First-principles data

monoclinic Co$_{7}$Si$_{18}$ (C2/m) by RPBE (remark: +1.26 eV and +1.45 eV on other faces) → hydrogen adsorption energy minus sulfur adsorption energy calculated with the RPBE functional 1.12 eV
monoclinic ordered NiGe$_{0.5}$Si$_{0.5}$ (P2$_{1}$/m) by RPBE (remark: +0.98 eV on another face) → hydrogen adsorption energy minus sulfur adsorption energy calculated with the RPBE functional 0.31 eV
monoclinic ordered PtIn$_{0.5}$Ga$_{0.5}$ (P2$_{1}$/m), slab: large by RPBE (remark: −0.41 eV on another face) → hydrogen adsorption energy minus sulfur adsorption energy calculated with the RPBE functional -0.06 eV